Calculated properties

We ran GGA-PBEsol on SnPbSe2 (tin lead selenide) (space group P4/mmm) (remark: doubtful: the cell and its end members may not have kept one structure) and found that its mixing enthalpy with respect to Fm-3m PbSe and Fm-3m SnSe is 7.423 meV/atom.

We ran r2SCAN+rVV10 on Sn3PbSe4 (tin lead selenide) (space group Pm-3m) and found that its mixing enthalpy with respect to Fm-3m PbSe and Fm-3m SnSe is 6.171 meV/atom.